Zr10NbW (P-1) by PET-OMat-S (machine-learned potential) -> bulk modulus 85 GPa